Simulation summary

Zr2Ti3N5 (space group No. 12), +1.2% [001] uniaxial strain by DFT-PBE -> density of states within about 0.2 eV of the Fermi energy 0.424 states/eV per atom, energy relative to the unstrained structure 1.601 meV/atom, σ_uniaxial (tensile > 0) 4.109 GPa
CaZnBiF (space group P-6m2), at 6 GPa by DFT-PBEsol -> cell volume per atom 26.7 Å³ per atom
Bi2RuFeO6 (space group R3), +1% biaxial strain in the (0001) plane by vdW-DF-cx -> net spin moment 0.37 μB/atom
K3NaS2O8 (space group No. 164), at 10 gigapascals by DFT-PBEsol (remark: without LO-TO splitting) -> ω_max(Γ) 1209 cm⁻¹